Simulation summary

PBE+U gives Rb3PdCoO4 [Cmcm] a volume of 19.4 Å³ per atom.
PBE+D3(BJ) gives HfZrSnS6 [P3m1] (+0.75% biaxial strain in the (0001) plane) a strain normal to the (0001) plane of -0.381 %.